Calculated properties

| formula | space group | system | functional | result |
|---|---|---|---|---|
| ordered Al0.75In0.25 | Pm-3m | - | r2SCAN | N(E) within ~0.2 eV of EF 0.392 states/eV per atom; average electron speed at the Fermi level 13.22 10⁵ m/s |
| D022 tantalum trialuminide | - | at p = 4 GPa | PBE+SOC | N(E) within ~0.2 eV of EF 0.141 states/eV per atom |
| RuB4 | Pnnm | -1.2% uniaxial strain along [100] | PBE | N(E) within ~0.2 eV of EF 0.221 states/eV per atom; total energy per atom referenced to zero strain 0.864 meV per atom; applied uniaxial stress (σ > 0 for tension) -3.156 GPa |
| Ni3N (trinickel nitride) | P6_322 | - | PBE | N(E) within ~0.2 eV of EF 0.596 states/eV per atom |
| TaRuAgCo | Pmmm | - | r2SCAN | N(E) within ~0.2 eV of EF 0.354 states/eV per atom; average electron speed at the Fermi level 4.186 10⁵ m/s; spin polarisation of the electronic states near the Fermi level -57.90 %; highest spin magnetic moment among all atomic sites 1.244 Bohr magnetons |
| TiMoN2 | P4/mmm | - | LDA | N(E) within ~0.2 eV of EF 0.595 states/eV per atom; average electron speed at the Fermi level 5.308 10⁵ m/s |
| Zr3VB4 | Pm | at the lattice parameters of Ti3VB4 | PBE | N(E) within ~0.2 eV of EF 0.580 states/eV per atom |
| CoHf2 | Fm-3m | - | PBEsol | N(E) within ~0.2 eV of EF 0.849 states/eV per atom; average electron speed at the Fermi level 3.455 10⁵ m/s; polycrystalline shear modulus in the Voigt-Reuss-Hill approximation 23.17 GPa; E_Hill 65.78 GPa; elastic stiffness coefficient c11 246.6 GPa; elastic stiffness coefficient c12 80.43 GPa |
| ordered IrSe1.5Te0.5 | P3m1 | - | LDA | N(E) within ~0.2 eV of EF 0.710 states/eV per atom |
| V2ZrTiN4 | Pmm2 | - | r2SCAN | N(E) within ~0.2 eV of EF 0.590 states/eV per atom |
| VSClBr | Imm2 | - | PBE+D3(BJ) | N(E) within ~0.2 eV of EF 0.595 states/eV per atom; average electron speed at the Fermi level 1.292 10⁵ m/s; spin polarisation of the electronic states near the Fermi level 98.51 %; highest spin magnetic moment among all atomic sites 1.276 Bohr magnetons |
| hexagonal molybdenum monophosphide | - | -3% biaxial strain parallel to (10-10), zero out-of-plane strain | PBE | N(E) within ~0.2 eV of EF 0.384 states/eV per atom; average electron speed at the Fermi level 6.295 10⁵ m/s; total energy per atom referenced to zero strain 50.63 meV per atom; average in-plane stress (tensile positive) -19.58 GPa |
| Ta2CS | R-3m | (10-10)-plane biaxial strain: -2.4% | PBEsol | N(E) within ~0.2 eV of EF 0.326 states/eV per atom; average electron speed at the Fermi level 5.899 10⁵ m/s; total energy per atom referenced to zero strain 22.06 meV per atom; average in-plane stress (tensile positive) -11.13 GPa |
| BiVSe4 | Cm | - | PBE | N(E) within ~0.2 eV of EF 0.439 states/eV per atom |
| Cu2CoPtAl4 | Cmmm | +2% biaxial strain in the (100) plane | PBEsol | N(E) within ~0.2 eV of EF 0.366 states/eV per atom; spin polarisation of the electronic states near the Fermi level -10.01 %; highest spin magnetic moment among all atomic sites 0.392 Bohr magnetons; total energy per atom referenced to zero strain 4.027 meV per atom; average in-plane stress (tensile positive) 2.781 GPa |
| RuCoSi2 | P4/mmm | - | PBEsol | N(E) within ~0.2 eV of EF 0.438 states/eV per atom; average electron speed at the Fermi level 4.075 10⁵ m/s |